Computed values

When C2H4N8O2Zn in C2/c, no. 15 is calculated with r2SCAN+rVV10, the single-crystal elastic constant C46 is 11.3 GPa.
When Mg6CdIn in P-6m2, no. 187 is calculated with r2SCAN meta-GGA, the ε_2 at 0.5 eV excluding the intraband (Drude) term is 160, the ε_2 at 0.75 eV excluding the intraband (Drude) term is 106, the ε_2 at 1 eV excluding the intraband (Drude) term is 77, the ε_2 at 1.25 eV excluding the intraband (Drude) term is 52, the ε_2 at 1.5 eV excluding the intraband (Drude) term is 31 and the ε_2 at 2 eV excluding the intraband (Drude) term is 18.
When SrRuO4 in I41/a, no. 88 is calculated with r2SCAN meta-GGA, the average net Bader charge per Sr atom is 1.69 e, the average net Bader charge per Ru atom is 2.16 e and the average net Bader charge per O atom is -0.96 e.
We ran r2SCAN meta-GGA on Sc5ZrNi4 in P4/mmm, no. 123 and found that its average Bader volume of Sc is 11.6 Å^3, its average Bader volume of Zr is 29.7 Å^3 and its average Bader volume of Ni is 21.1 Å^3.
We ran HSE06 hybrid DFT on Ba3WN4 in Pbca and found that its theoretical E_g (direct) is 2.93 eV, its theoretical band-gap energy (incl. SOC) is 2.92 eV and its theoretical lowest direct bandgap including spin-orbit interaction is 2.92 eV.
We ran r2SCAN meta-GGA on CaCu2GaAl in Imm2, no. 44 and found that its ε_2 at 0.5 eV excluding the intraband (Drude) term is 45, its ε_2 at 0.75 eV excluding the intraband (Drude) term is 29, its ε_2 at 1 eV excluding the intraband (Drude) term is 16, its ε_2 at 1.25 eV excluding the intraband (Drude) term is 15, its ε_2 at 1.5 eV excluding the intraband (Drude) term is 22 and its ε_2 at 2 eV excluding the intraband (Drude) term is 8.8.
When (ClF)(Cl2)2 in Cm, no. 8 is calculated with r2SCAN+rVV10, the formation enthalpy is -0.27 eV per atom.
When Tl4TiSe4 in P21/c, no. 14 is calculated with r2SCAN+rVV10, the shortest Ti–Se bond length is 2.38 Å and the shortest Tl–Se bond length is 3.04 Å.